{"compound": "loss of H⁺ from the neutral complex [Co(C2O4)(H2O)4] to give [Co(C2O4)(OH)(H2O)3]⁻ in water", "system": "ligand, in any protonation state: oxalate", "method": "LC-ωPBE-D3(BJ)/SMD//B3LYP-D4 with no outer waters and a literature proton hydration energy", "remark": "the same calculation in ωB97M-V/SMD missed its lab check; the method's mean absolute error on like measurements is 4.1 log units", "acid dissociation exponent at 25 °C": 13.1}
{"compound": "loss of H⁺ from the neutral complex [Te(OH)6] to give [TeO(OH)5]⁻ in water", "method": "PBE0-D3(BJ)/SMD//B3LYP-D4 with no outer waters and a literature proton hydration energy", "remark": "the same calculation in ωB97M-V/SMD missed its lab check; the method's mean absolute error on like measurements is 4.1 log units", "acid dissociation exponent at 25 °C": 10.0}